Calculated properties

[ωB97M-V/SMD//B3LYP-D4 with no outer waters] [Sr(C₄H₄O₆)(OH)(H₂O)₅]⁻ dissolved in water, distorted pentagonal bipyramidal, singlet, ligand bound by 1 carboxyl O, protonated at alcohol O ×2; ligand, in any protonation state: L-tartrate: Wiberg bond order between strontium and the coordinated carboxyl oxygen = 0.07, WBO(Sr–OH) = 0.07, smallest Sr–O(water) Wiberg bond index (WBI) = 0.04, maximum Sr–OH₂ Wiberg bond index = 0.06